First-principles data

[DFT (r2SCAN)] Pu₂Ni₂In (P4/mbm), (100)-oriented surface, film 3.5 angstroms in thickness (remark: not the ground state): density of electronic states g(E) within roughly 0.2 eV on either side of the Fermi level = 0.813 states/eV per atom, spin polarisation of the electronic states near the Fermi level = 46.84 %, maximum local spin moment = 5.413 μ_B
[HISS] Y₄Ir₃Au (P4/mmm): density of electronic states g(E) within roughly 0.4 eV on either side of the Fermi level = 0.326 states/eV per atom, Hill shear modulus = 63.93 GPa, Young's modulus (Voigt–Reuss–Hill average) = 164.3 GPa, elastic modulus C11 = 219.1 GPa, elastic modulus C12 = 69.33 GPa, elastic modulus C13 = 88.01 GPa
[DFT (LDA)] stannite Cu2HgSiTe4 (I-42m) (remark: doubtful: the gap is so narrow that the bands may be crossed or inverted): computed lowest direct band-gap energy E_dir = 0.093 eV
[r²SCAN+SOC] Sr2InSn (P21/m): computed bandgap energy = 0.0 eV
[SevenNet-0 (machine-learned potential)] ScZrTaO₆ (P4₂nm), point defect Va_Ta×, relative to the pure elements, supercell of 36 atoms: formation energy = 17.6 eV
[hybrid DFT (HSE06)] BaSrPtZn (R3m), (112̄0)-oriented surface, film 6.7 angstroms in thickness: computed bandgap energy = 0.0 eV
[SG4] Sr₄Zn (I4/mmm), point defect Va_Sr× (13-fold site), periodic cell with 25 atoms: density of electronic states g(E) within roughly 0.4 eV on either side of the Fermi level = 1.192 states/eV per atom
[DFT-PBEsol] ordered Cs₀.₅Li₀.₅Cl (P4/nmm), (001)-oriented surface, film 9.4 angstroms in thickness: IP = 6.1 eV
[DFT (r2SCAN)] Y₄Pd₂Ag (R3̄m), (101̄1)-oriented surface, film 12.6 angstroms in thickness: surface formation energy = 1.1 J/m2
[hybrid DFT (HSE06)] Mg₂Ag₃In (Cmmm), (010)-oriented surface, film 6.9 angstroms in thickness: electron work function = 4.2 eV
[DFT-PBEsol] CaNi4Sn6 (I-42m): formation enthalpy = -0.3 eV/atom
[DFT (LDA)] purple plague (AuAl2) (Fm-3m), Sb substituting for Al, 1 in 16: density of electronic states g(E) within roughly 0.4 eV on either side of the Fermi level = 0.268 states/eV per atom
[r²SCAN+D3(BJ)] MgCd2Zn4S7 (Cm), neutral Cd vacancy (site 1 of 2), 28-atom cell, from the pure elements: formation energy = 4.5 eV
[SevenNet-0 (machine-learned potential)] ordered Mn₂IrRh₂PtAl₀.₅Ga₁.₅ (Fmm2): formation enthalpy = -0.5 eV/atom
[hybrid DFT (HSE06)] ordered Cd₀.₅Hg₀.₅Te (P3₁21), point defect Li_Hg, 1/9 substitution: computed largest Eg near the Fermi energy = 1.239 eV, computed highest occupied to lowest unoccupied eigenvalue gap = 0.000 eV
[HSEsol] LaGa₃ (C2/m), (001)-oriented surface, film 13.9 angstroms in thickness: density of electronic states g(E) within roughly 0.2 eV on either side of the Fermi level = 0.268 states/eV per atom
[DFT-PBEsol] Sc₂BiSbTe₆, 2D form (remark: doubtful): electron affinity (EA) = 4.6 eV
[DFT (r2SCAN)] Nb₂TiGe₂ (P4/mbm): density of electronic states g(E) within roughly 0.4 eV on either side of the Fermi level = 0.375 states/eV per atom
[SevenNet-l3i5 (machine-learned potential)] Zr₅GaSn₂ (I4/mcm): bulk elastic modulus = 101 GPa
[MACE-MPA-0 (machine-learned potential)] Mn3CoSe4 (P-43m) (remark: not the ground state): average volume per atom = 25 Å^3/atom
[DFT (r2SCAN)] ZrPdSi (Pnma), point defect Ga_Si, 1/8 substitution: length of lattice vector a = 6.642 Å, b-axis lattice constant = 3.908 Å, lattice parameter c = 7.638 Å, doped-site bond distance d_avg, averaged over the 9 nearest neighbours = 2.709 Å, change in average atomic volume = 0.683 %
[hybrid DFT (HSE06)] inverse Heusler Fe2CoSi (F-43m), (110) surface, 3.9 Å film: density of electronic states g(E) within roughly 0.2 eV on either side of the Fermi level = 0.331 states/eV per atom, spin polarisation of the electronic states near the Fermi level = -16.17 %, maximum local spin moment = 3.247 μ_B
[r²SCAN+SOC] La₂AgZn₄Ge₃ (P4̄m2), point defect Zn_La×, relative to the pure elements, supercell of 30 atoms (remark: doubtful: it includes the strain energy of another functional's geometry): formation energy = 3.7 eV
[r²SCAN+D3(BJ)+SOC] MgY2F8 (C2/m), (010) surface, 10.5 Å film: electron affinity (EA) = 1.7 eV